Pt on ZnTe(001) | r2SCAN with HSE06 band edges (remark: this method failed a lab check: a barrier's change between two contacts on one III–V crystal; this method failed a lab check: a barrier's change between two nitrides or other such compounds on Si or Ge) | n-SBH: 1.22 eV | p-SBH: 0.743 eV
Au(111) (Fm-3m)/KTbS2(0001) (R-3m) Schottky contact, lattice match 3 | r2SCAN+rVV10 with HSE06 band edges (remark: this method failed a lab check: a barrier's change between two metals on one substrate; 4f levels left out) | n-SBH: 2.86 eV | p-SBH: 0.278 eV
P4/mmm Ba2Nb5O9(001) on F-43m HfPdSn(100) | r2SCAN+rVV10 with HSE06 band edges (remark: this method failed a lab check: a barrier's change between two metals on one substrate) | n-SBH: 0.208 eV | p-SBH: 0.373 eV
Co(0001) (P63/mmc)/Mg3Sb2(01-11) (P-3m1) Schottky contact, lattice match 2 | r2SCAN+rVV10 with HSE06 band edges (remark: this method failed a lab check: a barrier's change between two metals on one substrate) | n-SBH: 0.436 eV | p-SBH: 0.0820 eV